| Formula | Theory | Mo-Cl distance to the leaving ligand in the reactant [Å] | Total Wiberg-Mayer bond order to the leaving ligand | Relaxed force constant of the bond that breaks [N/m] | Bader charge on the leaving ligand in the reactant [e] | Electronic dissociation energy to unrelaxed fragments [kJ/mol] |
|---|---|---|---|---|---|---|
| gas-phase reaction MoCl3(NMe2)2 → MoCl2(NMe2)2 + Cl | PBE0-D3(BJ) | 2.357 | 0.69 | 160 | -0.59 | 385 |